First-principles data

Within PBEsol at r2SCAN's lattice, a complex of a Sc-for-Si substitution and a P-for-C substitution (ScSi–PC) in 4H-SiC [P6_3mc] (4H polytype, charge state 0, C_3v symmetry) is found to have a mean P–Si distance (defect P to 3 Si neighbours) of 2.148 Å.